DFT results

| Formula | Symmetry | Functional | Plasma frequency [eV] | Square root of the mean-square Fermi velocity [×10⁵ m/s] | Product of electrical resistivity ρ and carrier mean free path λ [×10⁻¹⁶ Ω m²] | Lowest Drude plasma frequency [eV] | Maximum plasma energy ħω_p [eV] | Resistivity × MFP along the best axis [×10⁻¹⁶ Ω m²] |
|---|---|---|---|---|---|---|---|---|
| Au8 Ga2 Mg1 | P-1 | r2SCAN | 5.66 | 9.96 | 16.1 | 5.25 | 5.93 | 14.8 |
| La2YNi2 | Cmmm | r2SCAN | 3.12 | 3.77 | 20.4 | 2.22 | 3.64 | 15.8 |
| CaPd7Bi2 | I4/mmm | r2SCAN | 4.00 | 7.23 | 23.5 | 3.86 | 4.25 | 21.8 |
| Ni2 P3 V1 | Pmc21 | r2SCAN | 3.06 | 3.09 | 17.8 | 2.60 | 3.31 | 15.3 |
| La14Co3Pt6 | P3m1 | r2SCAN | 1.66 | 1.75 | 33.6 | 1.56 | 1.84 | 27.6 |
| Ca4 Ga1 Mg3 | P4/mmm | r2SCAN | 4.80 | 6.41 | 14.7 | 4.47 | 4.96 | 13.8 |
| Ge2 Pd8 Ti1 | C2/m | r2SCAN | 2.99 | 3.88 | 23.5 | 2.16 | 3.54 | 17.6 |
| Ga3 Mg4 Pd1 | Pmm2 | r2SCAN | 5.87 | 9.00 | 14.1 | 3.60 | 7.17 | 10.6 |
| ScTi | Pmmn | r2SCAN | 1.54 | 1.42 | 31.9 | 0.85 | 2.02 | 18.9 |
| Sr3Ag2Ga9 | Immm | r2SCAN | 3.42 | 6.38 | 28.8 | 2.71 | 3.99 | 22.4 |
| Ba2 P1 Sb2 Sn2 | C2/m | r²SCAN+rVV10 | 2.15 | 4.70 | 56.5 | 1.48 | 2.68 | 36.3 |
| Cu1 P3 Pt4 Y2 | P-4m2 | r2SCAN | 3.85 | 4.70 | 16.5 | 2.57 | 4.35 | 12.9 |
| Ag1 Ba1 Rh1 Sb2 | P4/nmm | r²SCAN+rVV10 | 4.27 | 6.58 | 18.6 | 2.78 | 4.85 | 14.8 |
| Ac1 Ag2 Zn3 | P6/mmm | r2SCAN | 5.31 | 6.67 | 12.6 | 5.10 | 5.70 | 11.7 |
| Ba1 Ca1 Ge2 Zn2 | P-3m1 | r2SCAN | 1.54 | 3.58 | 90.3 | 0.87 | 1.78 | 70.8 |
| MgTiZn2 | P4/mmm | r2SCAN | 4.78 | 6.39 | 14.8 | 4.25 | 5.02 | 13.6 |
| BaY5Bi6 | C2/m | r²SCAN+rVV10 | 2.66 | 6.31 | 45.8 | 2.62 | 2.69 | 45.3 |
| Ag2 Al1 Au1 | C2/m | r2SCAN | 7.83 | 12.8 | 10.5 | 7.16 | 8.21 | 9.80 |
| Ni3 Pd1 Zn4 | R-3m | r2SCAN | 6.10 | 5.68 | 8.98 | 6.03 | 6.24 | 8.89 |
| Mo5 Nb6 Rh1 | Immm | r2SCAN | 5.41 | 5.74 | 10.4 | 5.03 | 5.82 | 9.46 |
| Mg1 Nb2 Ni9 | P4/mmm | r2SCAN | 2.16 | 3.33 | 44.7 | 1.71 | 2.36 | 38.2 |
| Ga1 Hf1 Ir1 Rh1 | I-4m2 | r2SCAN | 5.25 | 8.84 | 15.9 | 2.05 | 8.61 | 5.93 |
| Ba7Ga(BO3)6 | R-3 | r2SCAN | 0.38 | 0.45 | 169 | 0.30 | 0.41 | 147 |
| Al1 Au4 Ca1 Mg2 | R-3m | r2SCAN | 6.02 | 9.17 | 12.9 | 5.62 | 6.21 | 12.4 |